First-principles data

a-InGaZnO4 (cooling rate 3 K/ps), O atom (bonded to 2 In and 2 Ga; 2.87 Å from the defect) at an O vacancy (charge 0; the missing O was bonded to 3 In and 1 Zn; nearest metals Zn at 1.7 Å, In at 1.8 Å, In at 2.6 Å, In at 3.1 Å and In at 3.3 Å); HSE06 on r²SCAN geometries (remark: such values missed their lab check; a learned potential made the glass; the sign means little, as η is near 1); ¹⁷O QCC (C_Q) -1.43 MHz